{"formula": "amorphous phase of In-Ga-Zn-O with 5:1:6 cation stoichiometry", "case": "In atom (bonded to 6 O; 3.80 Å from the defect) at an O vacancy holding one H (charge -1; as H on metal; the missing O was bonded to 3 In and 1 Zn; nearest metals Zn at 1.7 Å, In at 1.9 Å, In at 2.7 Å, Zn at 3.1 Å and In at 3.2 Å)", "xc": "LAK on r2SCAN geometries", "remark": "such values missed their lab check, which had only other elements; a learned potential made the glass; metals trap two of the electrons, and in HSE06 such forms are almost never as stable as charge +1", "quadrupole coupling constant C_Q of ¹¹⁵In [MHz]": 206}
{"formula": "amorphous InGaO_x (In/Ga = 1/2)", "case": "In atom (bonded to 6 O; to 5 O without the defect; 3.51 Å from the defect) at an O vacancy (charge +2; the missing O was bonded to 1 In and 3 Ga; nearest metals Ga at 1.8 Å, Ga at 2.3 Å, In at 2.8 Å, Ga at 3.2 Å and Ga at 3.5 Å)", "xc": "DFT (r2SCAN)", "remark": "such values missed their lab check, which had only other elements; a learned potential made the glass", "quadrupole coupling constant C_Q of ¹¹⁵In [MHz]": -354, "η (EFG)": 0.27}
{"formula": "amorphous phase of In-Ga-Zn-O with 4:1:1 cation stoichiometry", "case": "In atom (bonded to 6 O at 2.15 to 2.25 Å), defect-free quenched configuration #7", "xc": "HSE06 on r2SCAN geometries", "remark": "such values missed their lab check, which had only other elements; a learned potential made the glass", "quadrupole coupling constant C_Q of ¹¹⁵In [MHz]": 177}
{"formula": "amorphous In-Zn oxide (In:Zn = 1:3)", "case": "In atom (bonded to 5 O; to 6 O without the defect; 2.37 Å from the defect) at an O vacancy holding one H (charge +1; as H on metal; the missing O was bonded to 2 In and 2 Zn; nearest metals Zn at 1.9 Å, Zn at 2.2 Å, In at 2.4 Å, In at 2.4 Å and Zn at 3.1 Å)", "xc": "LAK on r2SCAN geometries", "remark": "such values missed their lab check, which had only other elements; a learned potential made the glass", "quadrupole coupling constant C_Q of ¹¹⁵In [MHz]": -307}
{"formula": "amorphous In-Ga oxide (In:Ga = 2:1)", "case": "In atom (bonded to 4 O at 1.98 to 2.05 Å), defect-free, quenched sample 6", "xc": "DFT (r2SCAN)", "remark": "such values missed their lab check, which had only other elements; a learned potential made the glass; the sign means little, as η is near 1", "quadrupole coupling constant C_Q of ¹¹⁵In [MHz]": 204, "η (EFG)": 0.96}
{"formula": "amorphous phase of In-Ga-Zn-O with 1:2:1 cation stoichiometry", "case": "In atom (bonded to 5 O; to 6 O without the defect; 2.31 Å from the defect) at an O vacancy holding one H (charge -1; as H on metal; the missing O was bonded to 2 In and 1 Ga; nearest metals Zn at 1.6 Å, Ga at 1.7 Å, In at 2.3 Å, In at 2.5 Å and In at 3.7 Å)", "xc": "DFT (r2SCAN)", "remark": "such values missed their lab check, which had only other elements; a learned potential made the glass; metals trap two of the electrons, and in HSE06 such forms are almost never as stable as charge +1; the sign means little, as η is near 1", "quadrupole coupling constant C_Q of ¹¹⁵In [MHz]": 58, "η (EFG)": 0.93}
{"formula": "amorphous phase of In-Ga-Zn-O with 2:3:1 cation stoichiometry", "case": "In atom (bonded to 5 O and 1 H; to 7 O without the defect; 1.92 Å from the defect) at an O vacancy holding one H (charge +1; as H on metal; the missing O was bonded to 2 In and 2 Ga; nearest metals In at 2.1 Å, Ga at 2.2 Å, Ga at 2.4 Å, In at 2.5 Å and Zn at 2.9 Å)", "xc": "DFT (r2SCAN)", "remark": "such values missed their lab check, which had only other elements; a learned potential made the glass", "quadrupole coupling constant C_Q of ¹¹⁵In [MHz]": -148, "η (EFG)": 0.54}
{"formula": "amorphous InZnO_x (In/Zn = 2/1)", "case": "In atom (bonded to 4 O and 1 H; to 5 O without the defect; 1.92 Å from the defect) at an O vacancy holding one H (charge -1; as H on metal; the missing O was bonded to 2 In and 2 Zn; nearest metals Zn at 1.8 Å, In at 1.8 Å, Zn at 2.3 Å, In at 2.3 Å and Zn at 3.3 Å)", "xc": "HSE06 on r2SCAN geometries", "remark": "such values missed their lab check, which had only other elements; a learned potential made the glass; the structure isn't a minimum in HSE06; it may ionize in a larger cell; metals trap two of the electrons, and in HSE06 such forms are almost never as stable as charge +1", "quadrupole coupling constant C_Q of ¹¹⁵In [MHz]": 278}
{"formula": "amorphous In2O3", "case": "In atom (bonded to 6 O; 3.88 Å from the defect) at interstitial H (charge -1; as a hydroxyl; nearest metals In at 2.6 Å, In at 2.7 Å, In at 2.8 Å, In at 2.8 Å and In at 2.9 Å)", "xc": "HSE06 on r2SCAN geometries", "remark": "such values missed their lab check, which had only other elements; a learned potential made the glass; metals trap two of the electrons, and in HSE06 such forms are almost never as stable as charge +1; includes a lasting rearrangement of the glass", "quadrupole coupling constant C_Q of ¹¹⁵In [MHz]": 104}
{"formula": "amorphous phase of In-Ga-Zn-O with 3:2:1 cation stoichiometry", "case": "In atom (bonded to 5 O; 3.51 Å from the defect) at an O vacancy holding one H (charge -1; as H on metal; the missing O was bonded to 2 In and 1 Ga; nearest metals Ga at 1.9 Å, In at 2.3 Å, In at 2.3 Å, In at 3.3 Å and In at 3.5 Å)", "xc": "DFT (r2SCAN)", "remark": "such values missed their lab check, which had only other elements; a learned potential made the glass; it may ionize in a larger cell; metals trap two of the electrons, and in HSE06 such forms are almost never as stable as charge +1", "quadrupole coupling constant C_Q of ¹¹⁵In [MHz]": 195, "η (EFG)": 0.54}
{"formula": "amorphous InZnO_x (In/Zn = 1/1)", "case": "In atom (bonded to 4 O; 4.00 Å from the defect) at interstitial H (charge -1; as a hydroxyl; nearest metals In at 2.5 Å, In at 2.5 Å, In at 2.7 Å, Zn at 2.8 Å and In at 2.9 Å)", "xc": "LAK on r2SCAN geometries", "remark": "such values missed their lab check, which had only other elements; a learned potential made the glass; it may ionize in a larger cell; metals trap two of the electrons, and in HSE06 such forms are almost never as stable as charge +1", "quadrupole coupling constant C_Q of ¹¹⁵In [MHz]": -280}
{"formula": "amorphous In-Ga-Zn oxide (In:Ga:Zn = 2:1:2)", "case": "In atom (bonded to 6 O; 3.72 Å from the defect) at an O vacancy (charge 0; the missing O was bonded to 2 In and 1 Ga; nearest metals In at 1.5 Å, In at 2.0 Å, Ga at 2.1 Å, Ga at 3.2 Å and Zn at 3.4 Å)", "xc": "DFT (r2SCAN)", "remark": "such values missed their lab check, which had only other elements; a learned potential made the glass", "quadrupole coupling constant C_Q of ¹¹⁵In [MHz]": -136, "η (EFG)": 0.88}
{"formula": "amorphous In-Ga-Zn oxide (In:Ga:Zn = 5:1:3)", "case": "In atom (bonded to 5 O; 2.87 Å from the defect) at an O vacancy holding two H (charge 0; as two H on metals; the missing O was bonded to 2 In, 1 Ga and 1 Zn; nearest metals Zn at 2.1 Å, Ga at 2.1 Å, In at 2.2 Å, In at 2.3 Å and In at 3.4 Å)", "xc": "HSE06 on r2SCAN geometries", "remark": "such values missed their lab check, which had only other elements; a learned potential made the glass; the sign means little, as η is near 1", "quadrupole coupling constant C_Q of ¹¹⁵In [MHz]": -235}
{"formula": "amorphous InZnO_x (In/Zn = 5/1)", "case": "In atom (bonded to 5 O and 1 H; to 6 O without the defect; 2.09 Å from the defect) at an O vacancy holding two H (charge +2; as one H on metal and a hydroxyl; the missing O was bonded to 3 In; nearest metals In at 1.9 Å, In at 2.2 Å, In at 2.7 Å, In at 3.1 Å and In at 3.3 Å)", "xc": "LAK on r2SCAN geometries", "remark": "such values missed their lab check, which had only other elements; a learned potential made the glass; the sign means little, as η is near 1", "quadrupole coupling constant C_Q of ¹¹⁵In [MHz]": 112}
{"formula": "amorphous phase of In-Ga-Zn-O with 10:1:1 cation stoichiometry", "case": "In atom (bonded to 6 O; 3.97 Å from the defect) at an O vacancy holding one H (charge +1; as H on metal; the missing O was bonded to 2 In and 1 Ga; nearest metals In at 1.8 Å, In at 2.2 Å, Ga at 2.8 Å, In at 3.2 Å and In at 3.6 Å)", "xc": "HSE06 on r2SCAN geometries", "remark": "such values missed their lab check, which had only other elements; a learned potential made the glass", "quadrupole coupling constant C_Q of ¹¹⁵In [MHz]": -202}
{"formula": "amorphous InZnO_x (In/Zn = 1/2)", "case": "In atom (bonded to 4 O at 2.05 to 2.23 Å), defect-free quenched configuration #5", "xc": "HSE06 on r2SCAN geometries", "remark": "such values missed their lab check, which had only other elements; a learned potential made the glass", "quadrupole coupling constant C_Q of ¹¹⁵In [MHz]": 272}